When Ag$_2$MnGeS$_4$ (I$\bar{4}$2m, no. 121) is calculated with r²SCAN shifted to the HSE06 gap, the computed absorption onset relative to the band gap is 0.03 eV, the direct absorption onset at α = 10 μm⁻¹ is 2.94 eV, the α$_{dir}$(589 nm) is 3.1 per μm and the ideal solar cell efficiency η (thickness L = 0.5 μm, direct absorption) is 22.8 %.
We ran r²SCAN+rVV10 shifted to the HSE06 gap on Na$_2$CaThSe$_4$ (P2/m, no. 10) and found that its computed absorption onset relative to the band gap is 0.73 eV, its direct absorption onset at α = 10 μm⁻¹ is 3.64 eV, its α$_{dir}$(589 nm) is 0.00 per μm and its ideal solar cell efficiency η (thickness L = 0.5 μm, direct absorption) is 2.2 %.